Simulation summary

When orthorhombic W2MoO9 (space group Cmmm) (-1.5% (010) biaxial strain) is calculated with GGA-PBEsol, the calculated smallest direct gap is 1.013 eV.
When AuBiS2 (space group P-6m2) is calculated with GGA-PBEsol, the electron effective mass is 0.40 m_e.
When trigonal Ge5Si3 (space group P3m1) is calculated with GGA-PBEsol, the volume is 21.6 Å³/atom.
We ran GFN1-xTB (tight binding) on orthorhombic W2S3Se (space group Pmm2) (uniaxial [001] strain of +2%, laterally clamped) (remark: without LO-TO splitting) and found that its highest zone-center phonon is 437 cm-1.
We ran PET-OMat-S (machine-learned potential) on rhombohedral Ni4GeSi3 (space group R3) (+1.2% (0001) biaxial strain) and found that its energy relative to the unstrained cell is 1.843 meV/atom and its mean in-plane stress, positive in tension is 2.080 GPa.
We ran GGA-PBE on monoclinic Fe2Co2Pd3Ni (space group P2/m) (-0.8% (001) biaxial strain) and found that its lattice constant a is 4.550 Å, its lattice constant b is 2.623 Å, its lattice constant c is 8.753 Å, its density is 9.795 g/cm³, its mean distance to the nearest neighbour is 2.571 Å and its shortest distance from Co to its first shell of neighbours is 2.541 Å.
When cubic perovskite barium germanate (P = 8 GPa) is calculated with rigid-ion Morse (force field), the volume is 11.6 Å³/atom.
We ran GGA-PBEsol on CuNi2O4 (space group Fd-3m) (-0.8% biaxial strain in the (001) plane) and found that its largest spin moment on one atom is 0.252 μB and its energy relative to the unstrained cell is 0.550 meV/atom.
We ran r²SCAN on orthorhombic Sr2PdO3 (space group Immm) (+1.5% (100) biaxial strain) and found that its energy relative to the unstrained cell is 5.971 meV/atom and its mean in-plane stress, positive in tension is 4.322 GPa.
We ran PET-OMat-S (machine-learned potential) on monoclinic Ga5N2As3 (space group C2) (-3% (100) biaxial strain) and found that its energy relative to the unstrained cell is 17.79 meV/atom and its mean in-plane stress, positive in tension is -5.442 GPa.
When Zn2SSe (space group Amm2) is calculated with rev-vdW-DF2, the density of states within about 0.2 eV of the Fermi level is 0.149 states/eV per atom and the mean Fermi velocity is 3.569 10⁵ m/s.
We ran PBE+D3(BJ) on orthorhombic Al2Se2ClBr (space group Pmm2) (+2.4% (001) biaxial strain) and found that its lattice constant a is 3.614 Å, its lattice constant b is 5.296 Å, its lattice constant c is 7.311 Å, its density is 3.883 g/cm³, its mean distance to the nearest neighbour is 2.480 Å and its shortest distance from Al to its first shell of neighbours is 2.412 Å.
We ran GGA-PBEsol on monoclinic V3Se4 (space group C2/m) ((001) biaxial strain, ε∥ = +2%, ε⊥ = 0) and found that its density of states within about 0.2 eV of the Fermi level is 0.491 states/eV per atom, its spin polarisation near the Fermi level is 19.16 %, its largest spin moment on one atom is 1.710 μB, its energy relative to the unstrained cell is 7.871 meV/atom and its mean in-plane stress, positive in tension is 3.862 GPa.
We ran GGA-PBEsol on monoclinic HfSnO4 (space group P21/m) and found that its hole mass (harmonic mean over directions) is 1.847 m_e.
We ran PBEsol+U on a two-dimensional crystal of CrGaS2I2 and found that its electron affinity is 5.30 eV.
We ran GGA-PBE on RhGe (space group Pnma) (+1.2% shear strain between [001] and [010]) and found that its density of states within about 0.2 eV of the Fermi level is 0.480 states/eV per atom, its energy relative to the unstrained cell is 0.505 meV/atom and its shear stress is 0.859 GPa.